Calculated properties

Q: What does r2SCAN+SOC give for trigonal Bi2Ge2S5 (#164) (remark: The undoped crystal's own electrons and holes change the coefficient by 10 μV/K or more up to 10¹⁹ per cm³ at 600 K and up to 10²⁰ at 900 K, and the second set's often at heavier doping and lower temperature too. Those values hang on the gap, and on giving electrons and holes the same relaxation time. r2SCAN usually makes a gap too narrow. HSE06 gives these bands a gap of 0.62 eV)?
A: The undoped Seebeck coefficient (a, 300 K) is -138 μV/K, the undoped Seebeck coefficient (a, 600 K) is -26 μV/K and the undoped Seebeck coefficient (a, 900 K) is -16 μV/K.

Q: What does r2SCAN+U+rVV10 give for monoclinic W6PCl17 (#5)?
A: The rms displacement along one axis at 0 K (W) is 0.035 Å, the rms displacement along one axis at 0 K (P) is 0.045 Å and the rms displacement along one axis at 0 K (Cl) is 0.057 Å.

Task: estimate the r²SCAN result for NiAuIn2 (P-3m1).
Answer: quadrupole coupling size (Au) 504 MHz and highest NQR line (Au) 252 MHz

Task: estimate the r²SCAN result for tetragonal ScAu2In (#123).
Answer: field gradient Vzz (Au) -7.28 ×10²¹ V/m² and field gradient's asymmetry (Au) 0.00